wurtzite ZnO (P63mc), interstitial Li, charge +1 by r2SCAN → on-site force constant of Li along the softest direction 4.2 eV/Å², Li self-force constant in the principal direction of intermediate stiffness 6.6 eV/Å², on-site spring constant k_max of lithium in the direction of greatest stiffness 6.6 eV/Å²
4H-silicon carbide, lithium incorporated on the carbon sublattice (Li_C), 4H, C k site, +3 charge state, off-center Li, resembling a vacancy–interstitial pair by PBEsol (remark: from a small supercell, whose images affect the defect strongly) → on-site force constant of Li along the softest direction 7.2 eV/Å², Li self-force constant in the principal direction of intermediate stiffness 12.0 eV/Å², on-site spring constant k_max of lithium in the direction of greatest stiffness 12.2 eV/Å²
cubic boron nitride, lithium at an interstitial site (Li_i), net charge +1 e by HSE06 → isotropic on-site force constant of Li 29.3 eV/Å²
alpha-gallium oxide, lithium at an interstitial site (Li_i), net charge +1 e by PBEsol → on-site force constant of Li along the softest direction 3.3 eV/Å², Li self-force constant in the principal direction of intermediate stiffness 3.3 eV/Å², on-site spring constant k_max of lithium in the direction of greatest stiffness 13.1 eV/Å²
rock-salt magnesium oxide, lithium at an interstitial site (Li_i), net charge +1 e by PBEsol → isotropic on-site force constant of Li 13.9 eV/Å²
ZB gallium arsenide, lithium at an interstitial site (Li_i), net charge +1 e by r2SCAN → isotropic on-site force constant of Li 3.3 eV/Å²
ZnInGaO4 (indium gallium zinc oxide) (R3m, #160), lithium incorporated on the indium sublattice (Li_In), modeled as ordered, charge state q = -2 by HSE06 (remark: rough, as an atom is too loosely held to be harmonic) → on-site force constant of Li along the softest direction 1.3 eV/Å², Li self-force constant in the principal direction of intermediate stiffness 2.0 eV/Å², on-site spring constant k_max of lithium in the direction of greatest stiffness 2.0 eV/Å²
wurtzite beryllium oxide, lithium at an interstitial site (Li_i), net charge +1 e by r2SCAN → on-site force constant of Li along the softest direction 9.9 eV/Å², Li self-force constant in the principal direction of intermediate stiffness 14.6 eV/Å², on-site spring constant k_max of lithium in the direction of greatest stiffness 14.6 eV/Å²